Q: What does r2SCAN give for SrCdB8O14 (space group Pmn21)?
A: The net magnetization is 0.00 μB per atom.

Task: estimate the r²SCAN+rVV10 result for the (010) surface of BaZnS2 (space group C2/c).
Answer: ionization energy 4.57 eV

Q: What does r2SCAN give for LuBiSc₂(BO₃)₄ (space group P1)?
A: The stabilization energy due to electron self-trapping is 1.08 eV, the self-trapped electron level depth is 2.53 eV and the E_ST (electron localised on a metal or metalloid) is 1.08 eV.

Experimentally, NiFe2O4 (inverse spinel, Fd-3m) has a density of 5.33 g/cm³ (powder).
Task: estimate the r2SCAN result for inverse spinel nickel ferrite (space group Imma).
Answer: crystal density 5.44 g/cm^3, formation energy ΔE_cp relative to the most competing phases -42 meV atom⁻¹ and crystal binding energy relative to isolated atoms 5.19 eV/atom

Task: estimate the r2SCAN result for the (101) surface plane of NbPt₂ (space group Immm).
Answer: vacuum work function 4.86 eV

Q: What does HSE06 give for KNa₂NbS₄ (space group P4̄2₁c)?
A: The computed band-gap energy is 2.93 eV.

Q: What does HSE06+D3 give for HgZn₂(SH)S₂Cl (space group P2₁/m)?
A: The average volume per atom is 20.4 Å³ per atom.

Q: What does r2SCAN give for Zr₄AlC₂ (space group Cmcm)?
A: The modulus of rigidity is 101 GPa and the modulus of elasticity is 247 GPa.

Q: What does r2SCAN give for Mn4SnSe8 (space group F-43m)?
A: The computed band-gap energy is 0.00 eV.

Task: estimate the r2SCAN result for the (202̄1) surface plane of Na₂Ag₃MgTe₄ (space group P3̄m1).
Answer: vacuum work function 5.43 eV

Task: estimate the r²SCAN+rVV10 result for Ba2InBi2F (space group P212121).
Answer: net magnetization 0.00 μB per atom

Task: estimate the r2SCAN result for the (011) surface plane of Pt₂GeSi (space group P2₁/m).
Answer: surface formation energy 1.04 J/m²

Q: What does r²SCAN+rVV10 give for InSbTe₂ (space group R3̄m)?
A: The computed band-gap energy is 0.00 eV.

Task: estimate the r2SCAN result for the (112̄0) surface plane of Cr₂WO₆ (space group P3̄1m).
Answer: surface formation energy 1.61 J/m²

Q: What does a learned potential, on a structure that the potential relaxed and DFT didn't give for CsW₆Ir₈Sb₂ (space group P4/mmm)?
A: The mean atomic volume of the structure optimised with a machine-learned potential and not with DFT is 18.24 Å³ per atom, the MLIP formation energy (MLIP-relaxed structure, no DFT relaxation) is -0.295 eV/atom and the MLP-predicted formation energy with respect to competing phases for a structure relaxed by the MLP only, without DFT is 72 meV atom⁻¹.

Q: What does r²SCAN, against HSE06's band edges give for interstitial hydrogen in chalcopyrite GaAlAs₂ (space group I4̄2d)?
A: The donor level below the CBM is 1.24 eV, the acceptor charge transition level referenced to the VBM is 0.84 eV, the deepest defect level measured from the nearest band edge is 0.84 eV and the defect formation energy of interstitial hydrogen in the +1 charge state for E_F at the top of the valence band is 1.24 eV.